We ran PBEsol on Sb_Ag in alpha-silver gallium oxide (1 in 7) (remark: doubtful) and found that its net spin moment of the cell is 0.317 μB and its largest spin moment on one atom is 0.058 μB.
When Bi_Sr in rock-salt strontium oxide (space group No. 225) (1 in 16) is calculated with r2SCAN (remark: doubtful), the net spin moment of the cell is 0.147 μB and the largest spin moment on one atom is 0.005 μB.